{"compound": "monoclinic Ge4SSe2Te", "space_group": "#6", "system": "+2% biaxial strain in the (001) plane, other dimensions held", "method": "rev-vdW-DF2", "computed smallest direct gap [eV]": 0.767}
{"compound": "tetragonal Ba2O6TiZr", "space_group": "#123", "system": "-1.5% biaxial strain in the (110) plane", "method": "r2SCAN", "remark": "doubtful", "hole mass (harmonic mean over directions) [m_e]": 1.367}
{"compound": "InAl2P3", "space_group": "P3m1", "system": "on the lattice of InAl2As3", "method": "PET-OMAD-S (machine-learned potential)", "bulk modulus [GPa]": 47}
{"compound": "Mo2SSe3", "system": "sheet, +1.5% uniaxial strain along a shortest lattice vector", "method": "LAK", "remark": "doubtful", "electron affinity [eV]": 3.74}